Simulation summary

* Th$_{4}$SnO$_{6}$ in I4/mmm: HSE06 hybrid DFT (remark: without spin-orbit coupling) calculated band gap 0.00 eV
* SiO$_{2}$ in I-43m: r2SCAN meta-GGA calculated band gap 6.53 eV [measured: SiO2 (quartz, P3121): band gap 9.0 eV (approximate)]
* Mg$_{2}$NiO$_{4}$ in Cmmm: HSE06 hybrid DFT calculated band gap 2.95 eV
* LuB$_{3}$ in Pmc2$_{1}$: r2SCAN meta-GGA calculated band gap 0.00 eV
* InAlTeO$_{6}$ in P321: HSE06 hybrid DFT calculated band gap 4.14 eV
* Na$_{3}$CuTa$_{4}$O$_{12}$ in R3: HSE06 hybrid DFT calculated band gap 2.52 eV
* BiMgZnInO$_{6}$ in R3: HSE06 hybrid DFT calculated band gap 2.16 eV
* Cd2SnGeN4 in I-4: HSE06 hybrid DFT calculated band gap 1.24 eV